Simulation summary

| compound | symmetry | system | functional | result |
|---|---|---|---|---|
| TiMoCo4 | F-43m | - | PET-OMat-S (machine-learned potential) | lowest zone-centre optic mode frequency (negative when imaginary) -75.05 cm⁻¹ |
| L12 Co3Pt | - | external pressure of 5 GPa | PBEsol | lowest zone-centre optic mode frequency (negative when imaginary) 126.8 cm⁻¹ |
| HfPtSi | F-43m | (110) biaxial strain, ε = +1% | PBE | lowest zone-centre optic mode frequency (negative when imaginary) 171.1 cm⁻¹; direction-averaged optical dielectric constant 15.76; long-wavelength refractive index n∞ averaged over polarisation directions 3.970 |
| CdSn3Te4 | P-43m | - | LDA | lowest zone-centre optic mode frequency (negative when imaginary) -31.34 cm⁻¹ |
| BAlP2 | P3m1 | - | PBEsol | lowest zone-centre optic mode frequency (negative when imaginary) 119.2 cm⁻¹ |
| LiSrZrNbO6 | F-43m | - | PBEsol | lowest zone-centre optic mode frequency (negative when imaginary) -207.9 cm⁻¹ |
| Cu2ScAlO4 | P-3m1 | - | PBE | lowest zone-centre optic mode frequency (negative when imaginary) 56.80 cm⁻¹; direction-averaged optical dielectric constant 5.713; long-wavelength refractive index n∞ averaged over polarisation directions 2.390; optical birefringence (extraordinary minus ordinary) -0.221 |
| trigonal Te | P3121 | +2.4% uniaxial strain along [1-100], other dimensions held | LDA | lowest zone-centre optic mode frequency (negative when imaginary) 78.30 cm⁻¹ |
| MgZnO2 | Pmc2_1 | - | r2SCAN | lowest zone-centre optic mode frequency (negative when imaginary) 99.40 cm⁻¹; direction-averaged optical dielectric constant 3.389; long-wavelength refractive index n∞ averaged over polarisation directions 1.841 |
| ZnCu2 | I4/mmm | (001) biaxial strain, ε = +1% | PET-MAD-S 1.6 (machine-learned potential) | lowest zone-centre optic mode frequency (negative when imaginary) 191.8 cm⁻¹ |
| Pt3Zn3Sn2 | R3m | - | PET-OMAD-S (machine-learned potential) | lowest zone-centre optic mode frequency (negative when imaginary) 16.76 cm⁻¹ |
| Co2ZrSi2 | I4/mmm | uniaxially strained by -0.75% along [110] | LDA | lowest zone-centre optic mode frequency (negative when imaginary) 176.3 cm⁻¹ |